trigonal PbSi₅CGe₅ (#156); DFT (r2SCAN); density 4.794 g/cm³; mean distance to the nearest neighbour 2.310 Å; lattice constant a 3.874 Å; lattice constant c 19.26 Å; mean distance from the Pb site to its 4 nearest neighbours 2.622 Å
tetragonal Ti₅Co₄Ag intermetallic (#123), +0.5% uniaxial strain along [110]; DFT (PBEsol); volume 13 Å³/atom